HfZrCl8 (P2) | rev-vdW-DF2 (remark: doubtful: it includes the strain energy of another functional's geometry) | heat of formation -2.0 eV atom⁻¹
1T-hafnium diselenide | HSE06@PBE | theoretical band gap 1.3 eV [measured: band gap = 1.13 eV (n-type)]
zinc-blende aluminum phosphide, (110)-oriented surface, 17.4 Å film | hybrid DFT (HSE06) | ionization energy 6.2 eV
hexagonal Ni7Sn4 (P-6m2), neutral Ni vacancy defect (site 2 of 4), 33-atom cell | DFT (PBE) | average outward breathing displacement of the defect's nearest neighbours 0.000 Å | largest host-atom relaxation distance 0.243 Å